First-principles data

compound & symmetry & case & theory & D(E) averaged from about 0.2 eV below to about 0.2 eV above EF [states/eV per atom] & spin polarization near the Fermi level [%] & largest atomic spin magnetic moment [Bohr magnetons] \\
\hline
Sc2CoIn & P4/mmm & (110) surface, 8.9 Å film & vdW-DF2 & 0.904 & 0.99 & 0.658 \\